First-principles data

When YAlWO6 (P312) is calculated with LDA, the calculated band-gap energy is 3.0 eV.